When Rb2CuCdF6 (P4/mmm) is calculated with r²SCAN shifted to the HSE06 gap, the optical absorption edge at 1 μm⁻¹ (direct transitions only) is 3.89 eV, the theoretical absorption onset relative to the band gap is 0.15 eV, the optical absorption edge at 10 μm⁻¹ (direct transitions only) is 5.83 eV, the α at 589 nm (direct transitions only) is 0.00 per μm and the theoretical maximum power conversion efficiency of a 0.5 μm thick solar cell from direct absorption is 0.1 %. We ran r²SCAN+rVV10 shifted to the HSE06 gap on Sn(SCN)F (No. 62) and found that its optical absorption edge at 1 μm⁻¹ (direct transitions only) is 3.93 eV, its theoretical absorption onset relative to the band gap is 0.37 eV, its optical absorption edge at 10 μm⁻¹ (direct transitions only) is 4.03 eV, its α at 589 nm (direct transitions only) is 0.00 per μm and its theoretical maximum power conversion efficiency of a 0.5 μm thick solar cell from direct absorption is 0.1 %. When C$_{14}$H$_{12}$N$_2$O$_4$ (No. 2) is calculated with r²SCAN+rVV10 shifted to the HSE06 gap, the optical absorption edge at 1 μm⁻¹ (direct transitions only) is 3.63 eV, the theoretical absorption onset relative to the band gap is 0.02 eV, the optical absorption edge at 10 μm⁻¹ (direct transitions only) is 3.67 eV, the α at 589 nm (direct transitions only) is 0.00 per μm and the theoretical maximum power conversion efficiency of a 0.5 μm thick solar cell from direct absorption is 0.8 %. When KCdCrF$_6$ (No. 163) is calculated with r²SCAN+U shifted to the HSE06 gap, the optical absorption edge at 1 μm⁻¹ (direct transitions only) is 5.82 eV, the theoretical absorption onset relative to the band gap is 0.19 eV, the optical absorption edge at 10 μm⁻¹ (direct transitions only) is 8.37 eV, the α at 589 nm (direct transitions only) is 0.00 per μm and the theoretical maximum power conversion efficiency of a 0.5 μm thick solar cell from direct absorption is 0.0 %. When C$_2$H$_{11}$N$_2$O$_4$P (No. 14) is calculated with r²SCAN+rVV10 shifted to the HSE06 gap, the optical absorption edge at 1 μm⁻¹ (direct transitions only) is 7.27 eV, the theoretical absorption onset relative to the band gap is 0.43 eV, the optical absorption edge at 10 μm⁻¹ (direct transitions only) is 8.35 eV, the α at 589 nm (direct transitions only) is 0.00 per μm and the theoretical maximum power conversion efficiency of a 0.5 μm thick solar cell from direct absorption is 0.0 %. When Br4 Cd1 Cs1 Rb1 (P21/m, #11) is calculated with r²SCAN+rVV10 shifted to the HSE06 gap, the optical absorption edge at 1 μm⁻¹ (direct transitions only) is 4.47 eV, the theoretical absorption onset relative to the band gap is 0.07 eV, the optical absorption edge at 10 μm⁻¹ (direct transitions only) is 5.19 eV, the α at 589 nm (direct transitions only) is 0.00 per μm and the theoretical maximum power conversion efficiency of a 0.5 μm thick solar cell from direct absorption is 0.0 %. When Sr$_3$GeO$_5$ (No. 108) is calculated with r²SCAN shifted to the HSE06 gap, the optical absorption edge at 1 μm⁻¹ (direct transitions only) is 4.70 eV, the theoretical absorption onset relative to the band gap is 0.25 eV, the optical absorption edge at 10 μm⁻¹ (direct transitions only) is 6.55 eV, the α at 589 nm (direct transitions only) is 0.00 per μm and the theoretical maximum power conversion efficiency of a 0.5 μm thick solar cell from direct absorption is 0.0 %. We ran r²SCAN shifted to the HSE06 gap on magnesium carbonate (No. 62) and found that its optical absorption edge at 1 μm⁻¹ (direct transitions only) is 7.58 eV, its theoretical absorption onset relative to the band gap is 0.84 eV, its optical absorption edge at 10 μm⁻¹ (direct transitions only) is 8.35 eV, its α at 589 nm (direct transitions only) is 0.00 per μm and its theoretical maximum power conversion efficiency of a 0.5 μm thick solar cell from direct absorption is 0.0 %.